Within PBEsol, Al₂CuNiLa(100) surface (P4/nmm) (d_slab = 10.6 Å) is found to have a DOS within ~0.2 eV of EF of 0.814 states/eV per atom.

Within r2SCAN+rVV10, SnNiLa₃(101̄0) surface (P6₃/mmc) (d_slab = 12.8 Å) is found to have a DOS within ~0.2 eV of EF of 1.038 states/eV per atom.

Within r2SCAN, Ga₃NiSc₃Ge₂(101̄0) surface (P6̄2m) (d_slab = 11.4 Å) is found to have a DOS within ~0.2 eV of EF of 0.276 states/eV per atom.

MoTa(010) surface (C2/m) (d_slab = 9.0 Å) was studied in HISS+SOC, where its DOS within ~0.2 eV of EF equals 0.561 states/eV per atom.